Simulation summary

DFT-HSE06 run on Bi2O3 in R-3, No. 148 finished: calculated VBM–CBM gap = 3.4 eV; vs experiment: Bi2O3 (α, monoclinic, P21/c): band gap = 2.8 eV
DFT-r2SCAN run on HfTi2Sn3B2O9N2 in P312, No. 149 finished: crystallographic density D_x = 4.49 g cm⁻³, ΔE vs. competing phases = 58 meV atom⁻¹, crystal binding energy relative to isolated atoms = 6.17 eV atom⁻¹
DFT-r2SCAN run on Zn2Sn3Ta2O13 in P-1, No. 2, (101) surface finished: surface formation energy = 1.3 J/m^2
r²SCAN+rVV10 run on RbScHf2Te6 in P-31m, No. 162 finished: mean surface energy of the equilibrium morphology = 0.33 J/m^2, percentage of total facet area from the dominant form in the equilibrium morphology = 39 %, equilibrium morphology flatness = 2.09, elongation of the equilibrium crystal shape = 1, sphericity Ψ of the equilibrium particle shape = 0.86, nanoparticle formation energy (size 5 nm) = -1.057 eV atom⁻¹
r²SCANh run on ZnIn2SnSb4 in I-42m, No. 121 finished: average volume per atom = 33 Å3/atom
DFT-r2SCAN run on LaAl4C3N in C2/m finished: calculated VBM–CBM gap = 0.7 eV
DFT-r2SCAN run on Li6HfZr2N6 in P-31m, No. 162 finished: bulk modulus K = 144 GPa
DFT-r2SCAN run on Mg2ZnS3 in Cc, No. 9, (33-1) surface finished: surface formation energy = 0.6 J/m^2
r²SCAN, against HSE06's band edges run on ZnBe3Te4 in I-42m, No. 121, interstitial H (H(i)) finished: donor ionization energy = 1.94 eV, energy of the defect's acceptor level (E_VBM = 0) = 0.81 eV, deepest defect level measured from the nearest band edge = 0.81 eV, defect formation energy of interstitial hydrogen in the +1 charge state for E_F at the top of the valence band = 1.42 eV
r²SCAN+rVV10 run on LiRu2Cu in P-3m1, No. 164 finished: formation enthalpy = 0.1 eV atom⁻¹
r²SCAN+rVV10 run on SnGe6As2 in P-3m1 finished: average volume per atom = 23 Å3/atom
r²SCAN+rVV10 run on Ag2HgI4 in P2/m, (010) surface finished: surface formation energy = 0.2 J/m^2
HSE06+D3 run on CsCd4Al5Te12 in P1, No. 1 finished: average volume per atom = 32 Å3/atom
DFT-r2SCAN run on Ruddlesden-Popper Sr2TiO4, gap: HSE06, wavelength: 589, thickness: 500 finished: calculated E_P at the smallest direct gap = 0.00 eV
DFT-r2SCAN run on RbRa27In24OSe19 in Cm, No. 8 finished: magnetic moment per atom = 0.0 μB/atom
DFT-HSE06 run on BaSrCaH4Br2 in P4/nmm, No. 129 finished: calculated VBM–CBM gap = 2.5 eV